DFT results

harmonic transition-state theory on optB88-vdW//rev-vdW-DF2 gives C2H5* dissociation to CH3CH* and H* on the Mo/N termination of β-Mo2N(001) (remark: the same calculation in rev-vdW-DF2 missed its lab check on barriers) a log10 of the forward rate constant in s⁻¹ at 200 °C of 6.9, a log10 of the forward rate constant in s⁻¹ at 300 °C of 7.9, a log10 of the forward rate constant in s⁻¹ at 400 °C of 8.7 and a log10 kb (s⁻¹ per site, unit coverages) at 300 °C of 6.3.

HSE06 on r2SCAN geometries gives an In atom (bonded to 5 O and 1 H; to 5 O without the defect; 1.94 Å from the defect) at interstitial H (charge -1; as H on metal; nearest metals In at 1.8 Å, In at 2.0 Å, In at 2.9 Å, Zn at 3.0 Å and Zn at 3.0 Å) in a-InGaZnO (In:Ga:Zn = 1:1:2) (remark: such values missed their lab check, which had only other elements; a learned potential made the glass; usually not the lowest form at this charge; includes a lasting rearrangement of the glass) a ¹¹⁵In quadrupole coupling C_Q (eQV_zz/h) of 185 MHz.